- attack of HF2⁻, accompanied by NH4⁺, that cleaves the Si–N bond of Si(CH3)2(NH2)-NHSiH3 (a molecular model of SiCN) in water, associative reaction path, 1 M etchant as a preformed complex, 3 added explicit waters: LC-ωPBE-D3(BJ)/SMD//B3LYP-D4 (remark: this method missed its lab check; in ωB97M-V/SMD it lies below a neighboring minimum, so is no barrier from that side) relative free energy of the second transition structure (H transfer) at 25 °C, with the sum of the isolated reactants set to zero 3.0 kJ mol⁻¹
- Si(NH2)2(OH)-NHSiH3 + H2O reaction in aqueous solution (Si–N cleavage, silicon nitride cluster model), 1 further explicit water, in pure water, associative path: PBE0-D3(BJ)/SMD//B3LYP-D4 (remark: this method missed its lab check; in ωB97M-V/SMD it lies below a neighboring minimum, so is no barrier from that side) relative free energy of the second transition structure (H transfer) at 25 °C, with the sum of the isolated reactants set to zero 36.1 kJ mol⁻¹, ΔG(TS3, H transfer) vs. separated reactants at 25 °C 36.2 kJ mol⁻¹
- the aqueous oxidation of the Si-H bond of Si(SiH3)2F-H (a cluster model of silicon) by H2O2 with NH3, 3 further explicit waters, etchant at 1 mol/L, its parts already together, multistep oxidation: ωB97M-V/C-PCM//B3LYP-D4 (remark: this method missed its lab check; probably too high, as this functional overestimates saddles with a long O-O bond) G(TS2) − G(separated reactants) at 25 °C (TS2: H–O formation, Si–H and O–O cleavage) 69.7 kJ mol⁻¹
- Si-Si bond scission by HF2⁻(aq) at the SiH2-SiH2 unit of cyclo-SiH2(SiH2)5 (a molecular model of a-Si), associative pathway, 3 additional explicit waters, etchant concentration 1 mol/L: ωB97M-V/SMD//B3LYP-D4 (remark: this method missed its lab check; no saddle was found, so a constrained structure stands in for it) free energy of the second transition state (Si–Si bond breaking) with respect to the isolated reactants at 25 °C 86.9 kJ mol⁻¹
- aqueous cleavage of the Si-Ge bond of Si(OH)2-Ge on an edge of a ten-atom cage cut from silicon and capped with H, as on a (100) face, with Si elsewhere (a cluster model of SiGe) by OH⁻, associative pathway, 3 additional explicit waters, etchant concentration 1 mol/L: ωB97M-V/SMD//B3LYP-D4 (remark: this method missed its lab check; in ωB97M-V/SMD it lies below a neighboring minimum, so is no barrier from that side) relative free energy of TS2 at 25 °C (Si-Ge cleavage, separated reactants taken as zero) -14.2 kJ mol⁻¹
- H3PO4-induced splitting of Hf(OH)3-OHf(OH)3 (HfO2 model cluster) at its Hf–O bond under aqueous conditions, microsolvated by 2 extra waters, 1 mol/L etchant, metal binds the entering ligand first: ωB97M-V/C-PCM//B3LYP-D4 (remark: this method missed its lab check; in ωB97M-V/SMD it lies below a neighboring minimum, so is no barrier from that side; includes the metal's uptake of water; the metal may hold too few waters; forms with a further bridge, which can be much lower, were left out) relative free energy of the second transition structure (H transfer) at 25 °C, with the sum of the isolated reactants set to zero -89.3 kJ mol⁻¹, TS4 Gibbs free energy w.r.t. reactants at infinite separation (Hf–O bond making, 25 °C) -164.5 kJ mol⁻¹
- the aqueous cleavage of the Si-Cl bond of Si(SiH3)3-Cl (a cluster model of silicon after a halogen's etch) by HF, 1 further explicit water, etchant at 1 mol/L, associative path: ωB97M-V/SMD//B3LYP-D4 (remark: this method missed its lab check; no saddle was found, so a constrained structure stands in for it; in ωB97M-V/SMD it lies below a neighboring minimum, so is no barrier from that side) relative free energy of TS2 at 25 °C (Si-Cl cleavage, separated reactants taken as zero) 41.8 kJ mol⁻¹
- aqueous-phase reaction of NH2O⁻ with the hydrogen-terminated Si10 cage that cleaves the SiH-Si bond at a corner representing the (111) surface, associative pathway, 3 additional explicit waters, etchant concentration 1 mol/L: ωB97M-V/SMD//B3LYP-D4 (remark: this method missed its lab check; no saddle was found, so a constrained structure stands in for it) free energy of the second transition state (Si–Si bond breaking) with respect to the isolated reactants at 25 °C 40.4 kJ mol⁻¹
- aqueous oxidation of the Si-C bond in Si(OH)2F-CH3, a cluster model of a low-k organosilicate, by H2O2 with F⁻, 3 extra waters included explicitly, relative to the preassociated etchant at 1 M, multistep oxidation path: ωB97M-V/SMD//B3LYP-D4 (remark: this method missed its lab check; probably too high, as this functional overestimates saddles with a long O-O bond) ΔG of TS2 relative to the separated reactants (C–O formation, Si–C and O–O cleavage, H transfer, 25 °C) 143.2 kJ mol⁻¹
- hydrolysis of the Si-H bond of SiH(GeH3)2-H (a cluster model of SiGe) by water assisted by NH3 in aqueous solution, associative pathway, 3 additional explicit waters, etchant concentration 1 mol/L: PBE0-D3(BJ)/SMD//B3LYP-D4 (remark: this method missed its lab check; no saddle was found, so a constrained structure stands in for it) relative free energy of TS2 at 25 °C (Si-H cleavage, separated reactants taken as zero) 97.1 kJ mol⁻¹
- NH3-assisted water attack on B(OH)F–OSi(OH)3 with B–O bond rupture in the aqueous phase (molecular model of borosilicate glass), associative pathway, 3 additional explicit waters, etchant concentration 1 mol/L: ωB97M-V/C-PCM//B3LYP-D4 (remark: this method missed its lab check; in ωB97M-V/SMD it lies below a neighboring minimum, so is no barrier from that side) relative free energy of the second transition structure (H transfer) at 25 °C, with the sum of the isolated reactants set to zero 4.1 kJ mol⁻¹
- aqueous cleavage of the Si-O bond of SiF-O at a bridgehead of the cage Si(OSiH2O)3SiH (a cluster model of SiO2) by HF with H3O⁺, associative reaction path, 1 M etchant as a preformed complex, 3 added explicit waters: ωB97M-V/SMD//B3LYP-D4 (remark: this method missed its lab check; in ωB97M-V/SMD it lies below a neighboring minimum, so is no barrier from that side) relative free energy of the second transition structure (H transfer) at 25 °C, with the sum of the isolated reactants set to zero 48.2 kJ mol⁻¹, relative Gibbs energy of TS3 (Si-O scission, 25 °C, separated reactants = 0) 46.2 kJ mol⁻¹
- aqueous cleavage of the Si-O bond of Si(OH)3-OGe(OH)3 (a cluster model of SiGe's oxide) by HF2⁻ with NH4⁺, associative reaction path, 1 M etchant as a preformed complex, 3 added explicit waters: LC-ωPBE-D3(BJ)/SMD//B3LYP-D4 (remark: this method missed its lab check; in ωB97M-V/SMD it lies below a neighboring minimum, so is no barrier from that side) relative free energy of the second transition structure (H transfer) at 25 °C, with the sum of the isolated reactants set to zero 30.2 kJ mol⁻¹, relative Gibbs energy of TS3 (Si-O scission, 25 °C, separated reactants = 0) 34.3 kJ mol⁻¹
- H3PO4-induced splitting of Si(OSiH3)(OH)2-OSiH3 (SiO2 model cluster) at its Si–O bond under aqueous conditions, no additional explicit waters, 1 M etchant, associative pathway: LC-ωPBE-D3(BJ)/SMD//B3LYP-D4 (remark: this method missed its lab check; in ωB97M-V/SMD it lies below a neighboring minimum, so is no barrier from that side) relative free energy of TS2 at 25 °C (Si-O cleavage, separated reactants taken as zero) 60.9 kJ mol⁻¹
- the aqueous cleavage of the W-O bond of WO2(OH)-OWO2OH (a cluster model of WO3) by HF, 1 further explicit water, etchant at 1 mol/L, a path on which the metal first binds the new group: PBE0-D3(BJ)/SMD//B3LYP-D4 (remark: this method missed its lab check; the vibrations don't confirm a saddle; includes the metal's uptake of water; the metal may hold too few waters; forms with a further bridge, which can be much lower, were left out) relative free energy of TS2 at 25 °C (W-O cleavage, separated reactants taken as zero) 22.6 kJ mol⁻¹
- the aqueous cleavage of the Ge-O bond of Ge(GeH3)3-OGeH3 (a cluster model of germanium's native oxide) by H3PO4, 3 further explicit waters, etchant at 1 mol/L, associative path: ωB97M-V/SMD//B3LYP-D4 (remark: this method missed its lab check; no saddle was found, so a constrained structure stands in for it) relative free energy of TS2 at 25 °C (Ge-O cleavage, separated reactants taken as zero) 23.6 kJ mol⁻¹
- SiF3-NHSiF3 + H2O reaction in aqueous solution (Si–N cleavage, silicon nitride cluster model), 3 additional explicit water molecules, pure water, associative mechanism: ωB97M-V/C-PCM//B3LYP-D4 (remark: this method missed its lab check; in ωB97M-V/SMD it lies below a neighboring minimum, so is no barrier from that side) relative free energy of the second transition structure (H transfer) at 25 °C, with the sum of the isolated reactants set to zero -9.0 kJ mol⁻¹
- aqueous cleavage of the Si-N bond of Si(OSiH3)3-NHSiH3 (a cluster model of silicon oxynitride) by HO2⁻ (keeping its O-O bond), associative pathway, 3 additional explicit waters, etchant concentration 1 mol/L: r2SCAN-D4/SMD//B3LYP-D4 (remark: this method missed its lab check; in ωB97M-V/SMD it lies below a neighboring minimum, so is no barrier from that side) relative free energy of the second transition structure (H transfer) at 25 °C, with the sum of the isolated reactants set to zero 17.0 kJ mol⁻¹, relative Gibbs energy of TS3 (Si-N scission, 25 °C, separated reactants = 0) 25.0 kJ mol⁻¹
- the aqueous cleavage of the Si-N bond of Si(NH2)2(OH)-NH2 (a cluster model of silicon nitride) by acid hydrolysis with H3O⁺, 3 further explicit waters, etchant at 1 mol/L, associative path: ωB97M-V/SMD//B3LYP-D4 (remark: this method missed its lab check; in ωB97M-V/SMD it lies below a neighboring minimum, so is no barrier from that side) relative free energy of the second transition structure (H transfer) at 25 °C, with the sum of the isolated reactants set to zero -9.6 kJ mol⁻¹, ΔG‡ of TS3 (step with 2 H transfers) with respect to the separated reactants at 25 °C -5.5 kJ mol⁻¹